Computed values

- BaZnF6 (space group R-3m, #166): r2SCAN formation energy -2.5 eV per atom